DFT results

Ni substituting for W at the Σ7 (321)[-111] symmetric tilt grain boundary in bcc W, 1 Ni per 0.38 nm² of GB, tension ⊥ GB, 0 K, fixed lateral cell, 60-site bicrystal, min. lateral size 5.5 Å, GB–GB distance 13 Å; DFT-PBEsol (remark: not checked against measurements; too small to tell from the scatter between runs); ideal tensile strength change vs. pristine GB: -0.1 %